Computed values

r2SCAN meta-GGA run on ZnMgGeO₄ (#91), T/K = 300 finished: frequency below which heat is carried (50%) = 62 cm-1, frequency below which heat is carried (90%) = 119 cm-1
r2SCAN meta-GGA run on Al₅La₃O₁₂ garnet, T/K = 600 finished: frequency below which heat is carried (50%) = 55 cm-1, frequency below which heat is carried (90%) = 160 cm-1
r2SCAN+rVV10 run on ZnSr₂AsP (#36), T/K = 600 finished: frequency below which heat is carried (50%) = 45 cm-1, frequency below which heat is carried (90%) = 129 cm-1
r2SCAN meta-GGA run on Ca₆Al₇O₁₆ (C12A7 electride) (#220), T/K = 600 finished: frequency below which heat is carried (50%) = 61 cm-1, frequency below which heat is carried (90%) = 110 cm-1
r2SCAN meta-GGA run on Hf2S (P63/mmc), at 600 K finished: frequency below which heat is carried (50%) = 91 cm-1, frequency below which heat is carried (90%) = 134 cm-1
r2SCAN meta-GGA run on AgKO (#139), T/K = 300 finished: frequency below which heat is carried (50%) = 36 cm-1, frequency below which heat is carried (90%) = 95 cm-1
r2SCAN meta-GGA run on MgGaF5 (C2221), at 300 K finished: frequency below which heat is carried (50%) = 63 cm-1, frequency below which heat is carried (90%) = 198 cm-1
r2SCAN+U run on Ni₂CrTi₃P₆O₂₄ (#146), T/K = 300 finished: frequency below which heat is carried (50%) = 60 cm-1, frequency below which heat is carried (90%) = 185 cm-1